Simulation summary

With r2SCAN shifted to the HSE06 gap, we obtain for BaMg2Al2N4 [Cm] a refractive index at 589 nm for light polarized along b of 2.22, a n(589 nm) at 58° from c of 2.28 and a real part of the refractive index at 589 nm with the electric field 13° off the a axis of 2.30.

With r²SCAN, we obtain for Au4 Pd2 Pu1 [I4/mmm] a number of 5d electrons per gold atom in filled states of 9.7 and a gold 5d band centre (filled states only, Fermi level at zero) of -4.70 eV.

With r2SCAN+rVV10, we obtain for C10H7BrClNO [P-1] a me* at 13° from b of 5.6 m_0, a CB effective mass me* at 23° from the a* direction of 7.7 m_0 and an effective mass of electrons at an angle of 15° to the normal of the ab plane of 11 m_0.

With r²SCAN, we obtain for Co1 Fe1 Pt1 Rh1 [I-4m2] an ε′(633 nm) of -1.8 and an imaginary part of the dielectric constant at a wavelength of 633 nm of 31.

Calculations on C1 Ge2 La2 Ru2 [C2/m] with r²SCAN yield a reflectance at 450 nm of 42 %, a reflectance at 550 nm of 46 %, a reflectance at 633 nm of 44 % and a reflectance at 650 nm of 44 %.

With r²SCAN, we obtain for Cu1 Ni1 Pd4 [P4/mmm] a Cu NQCC (absolute value) of 5.24 MHz and a highest zero-field quadrupole resonance frequency of the Cu nuclei of 2.62 MHz.

Calculations on C10H22N4S2 [P21/c] with r2SCAN+rVV10 shifted to the HSE06 gap yield a refractive index n (λ → ∞) of 1.68, a high-frequency dielectric constant of 2.81, an optical constant n at 589 nm of 1.70, a double refraction at long wavelengths of 0.173, an optical anisotropy Δn (589 nm) of 0.193 and a reciprocal dispersive power of 35.

With r²SCAN, we obtain for As1 Ni2 Te1 [P-6m2] a bulk modulus of 123 GPa.